First-principles data

Q: What does r²SCAN+rVV10 give for a top Sn atom (originally bonded to 6 F) carrying 1 hfac (the surface has 1 F fewer) on SnF<sub>4</sub>(001) surface (1.65 nm² cell)?
A: The QTAIM charge of the Sn atom is 2.82 e, the total ligand charge from Bader analysis is -0.57 e, the Sn atom outward displacement is 0.22 Å, the minimum Sn-surface bond length is 2.07 Å and the remaining surface coordination of the Sn atom, ligands excluded is 4.

Q: What does r²SCAN+rVV10 give for a Sn-for-Mo substitution (Sn<sub>Mo</sub>) in 2H-MoS<sub>2</sub> [P6<sub>3</sub>/mmc] (remark: this charge state isn't settled)?
A: The net atomic charge of Sn from Bader analysis, defect charge state 0 is 1.60 e.